According to r2SCAN+U+rVV10, orthorhombic Ti2SnO6 (space group Pbcn) has a bulk modulus of 225 GPa. According to HSE06+D3, uzonite (As4S5) has a theoretical least direct gap of 2.74 eV, a density of 3.58 g/cm³ and an energy above competing phases of 16 meV/atom. As measured, it has a density of 3.385 g/cm³ (uzonite). At the r²SCAN level, a (112)-oriented tetragonal Fe2B surface shows a surface energy of 2.63 J/m2. According to r²SCAN, tetragonal SrSc2F8 (space group I-42m) has a shear modulus of 13 GPa and a Young's modulus of 36 GPa. According to r²SCAN, orthorhombic HfTiAs (space group Pnma) has a density of 9.64 g/cm³, an energy above competing phases of -75 meV/atom, a cohesive energy of 5.63 eV/atom and a states at Fermi level of 0.62 per eV per atom. At the r²SCAN level, the (211) surface of V6NiGa (space group Pm-3) shows a work function of 4.10 eV. According to r2SCAN0, monoclinic MoO2 (space group P21/c) has a largest atomic moment of 0.70 μB and a magnetisation of 0.00 T. According to r²SCAN, trigonal CoV2F9 (space group P-3m1) has a volume of 14.2 Å³/atom. According to AFQMC on cohesion (with the RPA's size correction), tetragonal Li2CaGeSe4 (space group I-42m) has a cohesive energy by AFQMC of 3.701 eV per atom and a share of the cohesive energy that comes from correlation of 36 %. According to r2SCAN+rVV10, NaScCl4 (space group Pbcn) has a density of 2.36 g/cm³, an energy above competing phases of 1 meV/atom and a cohesive energy of 4.14 eV/atom. According to r2SCAN+rVV10, orthorhombic SbTeBr (space group Pnma) has a bulk modulus of 21 GPa. At the r²SCAN level, rhombohedral Pr2Mn2Co15 (space group R-3m) shows an energy of formation of -0.04 eV/atom.